| Formula | Space group | Method | Minimum distance from Pb to its nearest neighbors [Å] | Longest Pb–X distance (X = first-shell neighbor) [Å] |
|---|---|---|---|---|
| Pb$_{7}$Sn$_{3}$ | No. 12 | PBEsol | 3.361 | 3.497 |
| lead metaniobate (PbNb$_{2}$O$_{6}$) | No. 12 | HSE06 | 2.539 | 2.549 |